First-principles data

Within RPBE//rev-vdW-DF2, MeCpH* on Ir(100) (MeCpH: 1-methylcyclopentadiene) (remark: the same calculation in rev-vdW-DF2 missed its lab check on binding energies) is found to have a ΔG of adsorption at 200 °C and a pressure of 10 Pa, harmonic adsorbate model of 0.08 eV, a ΔG of adsorption at 300 °C and a pressure of 10 Pa, harmonic adsorbate model of 0.39 eV and a ΔG of adsorption at 400 °C and a pressure of 10 Pa, harmonic adsorbate model of 0.69 eV.
Within DFT-r2SCAN, GaP (F-43m) with S on 3.12% of the P sites (7.7×10²⁰ cm⁻³) (periodic array of neutral dopants, at the undoped r2SCAN lattice, no spin-orbit coupling) (remark: the same calculation in HSE06 missed its lab check) is found to have a calculated Δ(E_C − E_V) on doping for the host-like band edges of 0.005 eV.